DFT results

Task: estimate the r2SCAN result for a neutral O vacancy defect (Vac_O) in cubic perovskite strontium titanium oxide (vs. pure elements, 40 atoms/cell) (remark: doubtful).
Answer: defect formation energy 5.9 eV

Task: estimate the r2SCAN result for a neutral Ga vacancy defect (Vac_Ga) (site 4 of 6) in Ga₃P₂As (space group Cm) (vs. pure elements, 36 atoms/cell) (remark: doubtful).
Answer: defect formation energy 4.0 eV

Task: estimate the MACE-MPA-0+D3(BJ) (machine-learned potential) result for a neutral Se vacancy in a sheet of GaSe (36-atom cell, Ga-rich).
Answer: defect formation energy 1.6 eV

Q: What does PET-OMat-S+D3(BJ) (machine-learned potential) give for a neutral Al vacancy (site 3 of 4) in Al4SeS3 (space group P3m1) (32-atom cell, from the pure elements)?
A: The defect formation energy is 2.6 eV.

Q: What does PBEsol give for a neutral N vacancy (site 2 of 4) in Hf2Zr3CN4 (space group Cm) (30-atom cell, from the pure elements)?
A: The defect formation energy is 3.4 eV.

Q: What does MACE-MPA-0 (machine-learned potential) give for a neutral O vacancy defect (Vac_O) (site 2 of 3) in thortveitite-type indium pyrosilicate (vs. pure elements, 33 atoms/cell)?
A: The defect formation energy is 5.5 eV.

Q: What does PET-MAD-S 1.6 (machine-learned potential) give for a neutral Ta vacancy defect (Vac_Ta) (site 3 of 3) in TiTa₃Nb₂C₃ (space group Cm) (vs. pure elements, 27 atoms/cell)?
A: The defect formation energy is 4.6 eV.

Q: What does PBE+D3 give for a neutral Te vacancy defect (Vac_Te) (site 3 of 3) in BiSb₃Se₃Te₃ (space group P1) (vs. pure elements, 30 atoms/cell) (remark: doubtful: it includes the strain energy of another functional's geometry)?
A: The defect formation energy is 1.4 eV.

Q: What does PBEsol give for neutral H in an interstitial position (Hᵢ) in Zn₃Al₂SnO₈ (space group Cm) (vs. pure elements, 28 atoms/cell)?
A: The defect formation energy is 1.3 eV.

Task: estimate the r2SCAN+D3(BJ) result for a neutral W vacancy defect (Vac_W) (site 1 of 4) in W₄S₇Se (space group P3m1) (vs. pure elements, 48 atoms/cell) (remark: doubtful: it includes the strain energy of another functional's geometry).
Answer: defect formation energy 6.6 eV

Task: estimate the PET-OMAD-S (machine-learned potential) result for a neutral vanadium-on-Nb antisite (site 1 of 2) in TaNb₃V₂C₆ (space group C2/m) (vs. pure elements, 36 atoms/cell).
Answer: defect formation energy 0.3 eV

Q: What does PBE give for a neutral Sn vacancy defect (Vac_Sn) (site 2 of 2) in Sn₂GeSi₃N₈ (space group Pm) (vs. pure elements, 28 atoms/cell)?
A: The defect formation energy is 7.2 eV.

Q: What does PET-OMat-S (machine-learned potential) give for a neutral Si-on-Ge antisite (site 8 of 8) in Ge2Si (space group P3m1) (36-atom cell, Si-rich)?
A: The defect formation energy is 0.0 eV.

Q: What does MACE-MPA-0 (machine-learned potential) give for a neutral Cl vacancy defect (Vac_Cl) in potassium palladium(II) chloride (K₂PdCl₄) (space group P4/mmm) (vs. pure elements, 28 atoms/cell)?
A: The defect formation energy is 2.2 eV.

Q: What does PBE give for a neutral In interstitial in rock-salt InN (space group Fm-3m) (32-atom cell, N-rich) (remark: doubtful: it includes the strain energy of another functional's geometry)?
A: The defect formation energy is 9.0 eV.

Q: What does r2SCAN give for a neutral Al vacancy defect (Vac_Al) in In₂AlNAs₂ (space group Imm2) (vs. pure elements, 30 atoms/cell)?
A: The defect formation energy is 2.9 eV.

Task: estimate the LDA result for a neutral Te-on-Sb antisite in GeBiSbTe4 (space group R3m) (28-atom cell, from the pure elements).
Answer: defect formation energy 0.8 eV

Q: What does rVV10 give for a neutral O vacancy defect (Vac_O) (next to 4 Ge) in SnGeO₂ (space group P4/nmm) (vs. pure elements, 32 atoms/cell)?
A: The defect formation energy is 4.1 eV.

Task: estimate the r2SCAN result for neutral O in an interstitial position (Oᵢ) in Sn₃Si₄ (space group Cm) (42-site supercell, μ_Si at the Si-rich limit).
Answer: defect formation energy -3.8 eV

Q: What does PBE give for a neutral Cd-on-Zn antisite (Cd_Zn) (next to 1 S and 3 Se) in CdZnSSe (space group P3m1) (vs. pure elements, 32 atoms/cell) (remark: doubtful)?
A: The defect formation energy is 0.3 eV.

Task: estimate the PBE result for a neutral Si vacancy defect (Vac_Si) (next to 1 Ge and 3 Sn) in Si₂GeSn (space group P3m1) (vs. pure elements, 36 atoms/cell).
Answer: defect formation energy 1.1 eV

Task: estimate the PET-MAD-S 1.6 (machine-learned potential) result for a neutral Ta vacancy defect (Vac_Ta) (site 1 of 2) in Ta₂W₂MoN₅ (space group P3m1) (vs. pure elements, 40 atoms/cell).
Answer: defect formation energy -0.5 eV

Q: What does PBE give for a neutral C vacancy defect (Vac_C) (site 2 of 2) in Ti₄C₃N (space group R3̄m) (vs. pure elements, 32 atoms/cell)?
A: The defect formation energy is 1.0 eV.

Task: estimate the WC result for a neutral La vacancy defect (Vac_La) in LaAlSi (space group I4₁md) (vs. pure elements, 30 atoms/cell) (remark: doubtful: it includes the strain energy of another functional's geometry).
Answer: defect formation energy 4.4 eV

Q: What does MACE-MPA-0 (machine-learned potential) give for a neutral O vacancy defect (Vac_O) in Si₂COS (space group Cc) (vs. pure elements, 30 atoms/cell)?
A: The defect formation energy is 4.8 eV.

Q: What does PBEsol+D3(BJ) give for a neutral Zn vacancy (site 1 of 4) in MgZn4O5 (space group R3m) (30-atom cell, from the pure elements) (remark: doubtful: it includes the strain energy of another functional's geometry)?
A: The defect formation energy is 6.2 eV.

Task: estimate the PBEsol result for a neutral N vacancy defect (Vac_N) in HfNbN₂ (space group P3m1) (vs. pure elements, 36 atoms/cell).
Answer: defect formation energy 3.3 eV

Q: What does r2SCAN give for a neutral Sn-on-Si antisite (4-fold site) in SnSi3O8 (space group Immm) (36-atom cell, from the pure elements) (remark: doubtful: it includes the strain energy of another functional's geometry)?
A: The defect formation energy is 3.2 eV.

Q: What does PBEsol give for a neutral Nb vacancy in A15 Nb3Sn (space group Pm-3n) (32-atom cell, Sn-rich)?
A: The defect formation energy is 1.8 eV.

Q: What does LDA give for a neutral monovacancy (Vac_Al) (site 2 of 2) in dhcp aluminium (vs. pure elements, 48 atoms/cell) (remark: doubtful: it includes the strain energy of another functional's geometry)?
A: The defect formation energy is 0.7 eV.

Q: What does RPBE give for a neutral Si-on-Ge antisite (Si_Ge) in Si₄Ge₃C (space group P4̄3m) (vs. pure elements, 32 atoms/cell) (remark: doubtful: it includes the strain energy of another functional's geometry)?
A: The defect formation energy is -0.2 eV.

Task: estimate the PBE result for neutral O in an interstitial position (Oᵢ) in boron nitride (BN) (space group Fmm2) (24-site supercell, μ_B at the B-rich limit) (remark: doubtful: it includes the strain energy of another functional's geometry).
Answer: defect formation energy 1.9 eV